At the DFT-LDA level, AlCaCu2 in P63/mmc shows a density of states within about 0.2 eV of the Fermi level of 0.435 states/eV per atom.